Computed values

Si(100)-(2×1), with one H on each dimer atom, surface Si atom (bonded to 3 Si, and to Sb of the adsorbate; level with the adsorbate-free surface's top heavy atom) beside the adsorbed product of the step Si-H* + Sb(NMe2)3 → Si-Sb(NMe2)2* + HNMe2, coverage 0.85 per nm² / r²SCAN+rVV10 (remark: the product may have lower forms) / shortest Si-Si bond distance: 2.36 angstrom / upper end of the Si–Si bond-length range: 2.42 angstrom / bond length between surface Si and adsorbate Sb: 2.61 angstrom